Computed values

With ωB97X-D3(BJ), we obtain for gaseous HfCl3(NH2) (name: amidotrichlorohafnium) a distance between the central Hf atom and a coordinating Cl atom of 2.334 angstrom, a distance between the hafnium and nitrogen atoms of 1.997 angstrom, a smallest angle between two Hf–Cl bonds at the same Hf atom of 109 °, a largest angle subtended at Hf by two Cl atoms of 114 °, a smallest Cl–Hf–N bond angle of 107 ° and a max. bond angle Cl-Hf-N of 110 °. Calculations on single Cu adatom on a free-standing pristine hexagonal SiO₂ bilayer (at the highest point of the minimum-energy path through the sheet) with r2SCAN+rVV10 yield an out-of-plane distance from the center plane of the sheet of 2.57 angstrom, a Bader charge on the Cu atom of 0.14 e, a Hirshfeld moment on Cu of 0.58 μB, a N↑ − N↓ of 1 μB, a distance of closest approach between Cu and O atoms of 2.69 angstrom and a distance of closest approach between Cu and Si atoms of 3.19 angstrom. With harmonic transition-state theory on r2SCAN+rVV10//rev-vdW-DF2, we obtain for the reaction Al(CH3)3Cl* → Al(CH3)2Cl* + CH3* on Al-terminated RuAl(100) (remark: the same calculation in rev-vdW-DF2 missed its lab check on barriers; only an estimate, as no saddle converged) a log₁₀(k_−1/s⁻¹), reverse step, per site with θ = 1 for each reacting adsorbate, T = 300 °C of 7.3. Calculations on an O atom (bonded to 3 Hf at 2.02 to 2.40 Å; 3.8 Å from the defect's centre; 4.3 Å into the amorphous HfO2 from the interface) at a regular Hf atom (as a self-trapping site) (charge -1; spin moment 1 μB; 2.0 Å into the amorphous HfO2 from the interface) in a stack of non-crystalline HfO₂ layer over a non-crystalline SiO₂ underlayer with PBEsol ΔSCF on HSE06 geometries (remark: atoms' shifts narrowly missed their lab check; one small model of the interface; the mean of any spin-split line; includes a wider rearrangement of the stack) yield an O 1s core-level shift relative to the same atom in the defect-free structure of -0.20 eV. Calculations on the gas-phase reaction IrF3 + SiH4 → IrHF2 + SiH3F with ωB97M(2)//PBE0-D3(BJ) (remark: not checked against measurements) yield a ΔH_298K for the reaction of -215.0 kJ mol⁻¹. With rev-vdW-DF2//r2SCAN+rVV10, we obtain for the etch step (*Si)SiI3 + H2O(g) → *SiH + SiI3(OH)(g) (H2O breaking the last Si-Si back bond) on H-Si(111) surface with each top Si atom singly terminated (1.15 nm² surface cell) (remark: r2SCAN+rVV10 missed its lab check on barriers; a lower path may exist) a reaction barrier measured from the adsorbed initial state of 1.81 eV, an energy of the transition state with respect to the infinitely separated reactants of 1.60 eV, a reverse activation energy relative to the adsorbed products of 2.33 eV and an overall activation barrier including desorption (largest uphill energy difference from any state to a later one) of 1.81 eV. With optB88-vdW on rev-vdW-DF2 geometries, we obtain for an ordered monolayer of the thiol C4H10S (R-SH → RS* + ½ H2, R = butyl) on bare W(110) (4.72 molecules per nm², 1 per cell) (remark: this kind of calculation missed its lab check; such changes were mostly too negative; noisy by about 0.05 eV) a work function change upon coating of -1.95 eV. Calculations on K on Al's site in α-Al2O3 [R-3c] with DD-RSH-CAM (remark: a charge may not be stable) yield a zero-phonon energy for electron capture at a centre of charge -1 of 6.55 eV, a reorganisation energy λ for electron capture by a centre of charge -1 of 1.68 eV, a mean phonon energy ħω for electron capture at q = -1 of 89 meV, a Huang–Rhys factor (lower bound) for electron capture in the -1 charge state of 18.9, a classical electron capture barrier for charge state -1 of 3.54 eV and a luminescence peak if a centre of charge -1 captures an electron radiatively of 4.87 eV. With DFT-r2SCAN, we obtain for a Zn atom (bonded to 3 O; 3.89 Å from the defect) at an O vacancy (charge 0; the missing O was bonded to 2 Ga and 1 Zn; nearest metals Ga at 2.1 Å, Ga at 2.4 Å, Zn at 2.6 Å, In at 3.6 Å and In at 3.6 Å) in a-InGaZnO₄ (low density, 4.75 g/cc) (remark: such values missed their lab check; a learned potential made the glass) a C_Q(⁶⁷Zn) of 48.7 MHz and a quadrupole asymmetry parameter η of 0.41. Calculations on wurtzite Al0.75Sc0.25N with Y on 8.33% of the cation sites (stress-free, one quasi-random Al32Sc12Y4N48 cell) with DFT (LDA) yield a static dielectric tensor component ε_11 = ε_22 at constant strain (3 ∥ c) of 10.08 and a low-frequency dielectric constant for E ∥ c, clamped cell of 14.00. Calculations on the reaction HfCl4 → HfCl3* + Cl* at a full inhibitor layer of (dimethylamino)dimethyl(octyl)silane (bound by SiMe2(nOct)(NMe2) → SiC12H28N* + ½ H2; 1.3 per nm²), less one molecule per cell, on bare Cu(111) slab (surface cell area 1.48 nm², p = 10 Pa) with transition-state theory on r2SCAN+rVV10 (remark: not checked against measurements; with estimated vibrations) yield an activation energy for reaction out of the adsorbed state from the Arrhenius equation at 250 °C of 0.27 eV, a log10(A / s⁻¹) for the reaction from the adsorbed state at 250 °C of 13.1, a log10 of the first-order rate constant for reaction of the adsorbed species, in s⁻¹, at 250 °C of 10.5, a base-10 logarithm of the reverse rate coefficient in s⁻¹ at 250 °C of 11.9 and a log10 of the site-normalised forward rate (s⁻¹) at 250 °C, reverse step neglected of 4.1. With CCSD(T)//ωB97X-D3(BJ), we obtain for BiF⁻ formation by electron attachment to gas-phase BiF₂ with loss of a neutral fluorine atom (remark: not checked against measurements) a minimum energy thermochemically required for the reaction at 0 K of 2.41 eV. Calculations on the perfect screw dislocation in gallium phosphide [F-43m] (Burgers vector b = 1/2⟨110⟩, ξ = ⟨110⟩, lowest-energy core configuration among those tried, dipole supercell, d_core–core = 19 Å) with DFT-r2SCAN (remark: not checked against measurements) yield a prelogarithmic energy factor of 0.403 eV/Å and a ΔV/L of the dislocation of 2.9 Å³/Å. With CCSD(T)//PBE0-D3(BJ), we obtain for the gas-phase reaction SbH2(OiPr) → SbH3 + Me2CO (remark: not checked against measurements) a one-step enthalpic barrier at 298 K of 220.6 kJ mol⁻¹. Calculations on the elementary step CH₃C(CH₂)C(CH₂)CH₂* + * → CH₃C(CH)C(CH₂)CH₂* + H* on Ru(10-15) with rev-vdW-DF2 (remark: this method missed its lab check) yield an E_TS − E_IS, with the adsorbed reactant as initial state of 0.59 eV. With DFT-PBEsol, we obtain for wurtzite-phase Al₀.₇₅Sc₀.₂₅N in which phosphorus occupies 2.08% of the anion positions (0 GPa, Al₃₆Sc₁₂PN₄₇ quasirandom supercell, single configuration, one polar domain) (remark: the same calculation in r2SCAN+rVV10 missed its lab check) a piezo coefficient d33 of 17.1 pm/V, a piezo coefficient d31 of -6.3 pm/V, a piezo coefficient d15 of -2.7 pm/V and an effective d33,f of a film clamped by its substrate, along c of 10.27 pm/V. Calculations on the reaction Si-CH3 + HF → Si-F + CH4 of one molecule with one Si-CH3 bond in a-SiC:H with 42 at.% H (modeled as Si₄₀C₄₄H₆₀) (at one 1.89 Å bond picked for a low product, with the attacked Si bonded to 4 C, and the leaving C to 3 H and 1 Si at angles of 104°, 109° and 122° to the bond) with rev-vdW-DF2 on r2SCAN+rVV10 geometries (remark: barely checked against measurements; the glass is a bond-switching model; probably about 0.2 eV too low, to judge by coupled cluster on molecules) yield a transition-state energy relative to the gas-phase molecule and pristine glass of 1.42 eV and an activation energy relative to the molecule's lowest-energy state next to the bond of 1.80 eV. Calculations on an In atom (neighbours O at 2.12, 2.12, 2.18, 2.19 and 2.23 Å; nearest metal Ga at 3.30 Å; 5.07 Å from the defect) at an O vacancy (charge +1; the missing O was bonded to 4 In; nearest metals In at 2.0 Å, In at 2.2 Å, In at 2.3 Å, In at 3.0 Å and Ga at 3.2 Å) in a-In-Ga-O (cation ratio In:Ga = 3:1) with LAK on r2SCAN geometries (remark: not checked against measurements; a learned potential made the glass; it may ionize in a larger cell; the isotropic part lacks core polarization; this form is never the stable one in HSE06) yield an isotropic part of the ¹¹⁵In hyperfine tensor of 123 MHz, a ¹¹⁵In hyperfine interaction along the principal axis of weakest coupling of 123 MHz, a ¹¹⁵In hyperfine coupling tensor principal component (intermediate in magnitude) of 123 MHz and a principal value of A(¹¹⁵In) with the largest magnitude of 124 MHz. Calculations on antipolar orthorhombic (Pbca) ZrO2 with Sn on 6.25% of the cation sites and uncompensated vacancies on 1.56% of the O sites (stress-free, one quasi-random Zr30Sn2O63 cell) with r2SCAN+rVV10 yield a CN_eff(Sn) of 6.3, an average bond distance of Sn to its bonded neighbors of 2.221 angstrom, a CN_eff(Zr) of 6.8, an average bond distance of Zr to its bonded neighbors of 2.147 angstrom, a CN_eff(O) of 3.4 and an average bond distance of O to its bonded neighbors of 2.147 angstrom. With transition-state theory on r2SCAN+rVV10, we obtain for tricarbonyl(2,3-dimethylbutadiene)ruthenium adsorbed on AlN(0001), with NH2 on three in four of the top Al atoms and NH3 on the rest (1.00 nm² cell) (remark: not checked against measurements; the polar slab has an unscreened field) an Arrhenius activation energy E_a,des for desorption of the intact molecule, T = 250 °C of 0.57 eV, a log10(A_des / s⁻¹) for molecular desorption at 250 °C of 17.9, a log10 of the molecular desorption rate constant in s⁻¹ at 150 °C of 11.2 and a log10 of the molecular desorption rate constant in s⁻¹ at 250 °C of 12.5. With DD-PBE0, we obtain for Cl_i defect in amorphous In-Ga-Zn oxide, cation ratio In:Ga:Zn = 4:2:3 (at a site where it rests at charge -1 as a chloride ion, with Cl bonded to Zn at 2.61 Å, In at 2.61 Å, In at 2.87 Å, In at 2.90 Å, Fermi level at the conduction band minimum, against ½Cl2) (remark: a learned potential made the glass; not checked against measurements; one site in one model) an E_form, charge state -1 of -0.84 eV. Calculations on a surface Ti atom (bonded to 5 N, and to N of the adsorbate; 0.1 Å below the adsorbate-free surface's top heavy atom) beside intact adsorbed NF3 on bare TiN(100) (coverage 0.86 per nm²) with r2SCAN ΔSCF on r2SCAN+rVV10 geometries (remark: its lab check passed, but had no case like this; its calibration, in a metal, may not carry over; at best metastable, as a reacted form is lower) yield a Ti 2p3/2 binding energy (referenced to the Fermi level, calibrated to one measured line) of 454.71 eV. Calculations on gaseous Hf(MeCp)2Me(OMe) (name: methoxo(methyl)bis(methylcyclopentadienyl)hafnium) with B2GP-PLYP-D3(BJ)//ωB97X-D3(BJ) (remark: not checked against measurements; more diffuse functions might bind the anion more; the ion is at best metastable) yield an adiabatic electron affinity (EA_a) of -0.39 eV and a vertical photodetachment energy of the anion of 0.05 eV. With r2SCAN+rVV10, we obtain for an N atom (bonded to H, C and N) of intact adsorbed 1,2,4-triazole on amorphous HfO₂ surface at a coverage of 6.7 OH per nm² (at a coverage of 0.84/nm²) (remark: one small patch, and a learned potential made the glass) a bonded N–H distance of 1.02 angstrom, a bonded N–C distance of 1.34 angstrom, a N-N bond distance of 1.35 angstrom and a z − z(top heavy atom of the adsorbate-free surface) of -1.2 angstrom. With HSE06-D3(BJ)//r2SCAN+rVV10, we obtain for the ligand transfer F* + SiCl(CH3)3 → Cl* + SiF(CH3)3, which hands Cl to a top Zr atom (originally bonded to 6 F) on ZrF₄(100) in the β phase (1.54 nm² surface cell) (remark: not checked against measurements) a ΔE_ads before reaction (negative if bound) of -1.01 eV, a reaction energy at infinite separation of both reactants and products of -0.12 eV, an energy of the adsorbed products relative to the separated reactants, before desorption of -0.98 eV and an E_des of the gaseous product of 0.85 eV. Calculations on a vacancy of O in monoclinic ZrO2 [P21/c] (on the O site with 4 Zr neighbours at a mean 2.21 Å, net spin 0 μB at charge 0 and 1 μB at charge -1) with DD-r2SCAN (remark: the host also self-traps holes; such values missed their lab check) yield a vertical emission energy for radiative hole capture at charge state -1 of 4.65 eV. Calculations on an intermediate of the gas-phase ligand exchange RhCl(CO)2 + Al(N(CH3)2)3 → Rh(N(CH3)2)(CO)2 + Al(N(CH3)2)2Cl (singlet, both breaking and forming bonds present) with PBE0-D3(BJ)//ωB97X-D3(BJ) (remark: not checked against measurements) yield an enthalpy relative to the separated reactants at 298 K of -234.7 kJ mol⁻¹. Calculations on the gas-phase dissociative electron attachment e⁻ + SnClI2 → SnI2 + Cl⁻ with PBE0-D3(BJ)//ωB97X-D3(BJ) (remark: not checked against measurements) yield a minimum energy thermochemically required for the reaction at 0 K of -1.35 eV. Calculations on the HfCl₄/β-Si₃N₄(10-10) adsorption system, bare surface (0.76 intact molecules per nm²) with RPA@PBEsol//r2SCAN+rVV10 (remark: not checked against measurements; partly dissociated, with a bond stretched by over 18%; at best metastable, as a reacted form is lower in r2SCAN+rVV10) yield an electronic adsorption energy ΔE_ads, exothermic negative of -1.73 eV. Calculations on an interstitial Ru atom in ferroelectric lithium niobate [R3c] with DFT-r2SCAN yield a Bader charge of the Ru atom in charge state +6 of 2.28 e and a Bader charge of the Ru atom in charge state 0 of 0.68 e. Calculations on the mean line of the regular Al atoms inside the amorphous Al2O3 in a stack of 4H-SiC(0001) with an overlayer of Al₂O₃ with PBEsol on HSE06 geometries (remark: one small model of the interface; the frozen core made Al's shifts 12% off in test molecules) yield a site-to-site standard deviation of the initial-state Al 2p binding energy shift of 0.41 eV. With a collision-limit estimate on CCSD(T)//PBE0-D3(BJ), we obtain for the gas-phase reaction GeMe(OMe)3 → Ge(OMe)3 + Me (remark: not checked against measurements) a maximum possible log10 k∞ at 200 °C, k∞ in s⁻¹ of -20.1, a maximum possible log10 k∞ at 300 °C, k∞ in s⁻¹ of -13.5 and a maximum possible log10 k∞ at 400 °C, k∞ in s⁻¹ of -8.8.